First-principles data

Task: estimate the r2SCAN ΔSCF on r2SCAN+rVV10 geometries result for a surface Al atom (bonded to 3 O, and to N of the adsorbate; 0.3 Å above the adsorbate-free surface's top heavy atom; one of 2 alike) beside intact adsorbed ZrCp(NMe2)3 on pristine (0001) facet of α-phase Al2O3 (coverage 0.73 per nm²) (remark: its lab check passed, but had no case like this; partly dissociated, with a bond stretched by over 18%; at best metastable, as a reacted form is lower).
Answer: Al 2p3/2 relative binding energy (substrate line set to zero) -0.63 eV, initial-state contribution to the Al 2p3/2 core-level shift relative to the substrate peak -0.73 eV and relaxation contribution to the Al 2p3/2 chemical shift with respect to the substrate peak 0.10 eV